Within DFT (r2SCAN), Sc2Pd3Cu (P-3m1) is found to have a reflectivity at 450 nm of 39 %, a reflectivity at 550 nm of 41 %, a reflectivity at 633 nm of 43 % and a reflectivity at 650 nm of 43 %.